Computed values

AsI2PTe2 in Pm, monoclinic by LDA+SOC (remark: doubtful: it includes the strain energy of another functional's geometry) -> ΔE_mix vs. P3m1 TeAsI and P3m1 TePI 2.432 meV/atom